tetragonal CrMg2AuN (space group P4/mmm, #123) by PBEsol+SOC (remark: not the ground state) => average DOS within approximately ±0.2 eV of the Fermi level 0.534 states/eV per atom, largest local spin magnetic moment μ_spin 2.389 μB, maximum on-site orbital magnetic moment (absolute value) 0.026 μB